Calculated properties

H-passivated 4H-SiC(0001), one H per surface Si, after H→Br exchange of 1.0 atoms per nm² (in-plane supercell area: 0.98 nm2) was studied in r2SCAN+rVV10 (remark: on the hexagonally stacked one of this polytype's two terraces), where its number of broken back bonds per cell equals 0.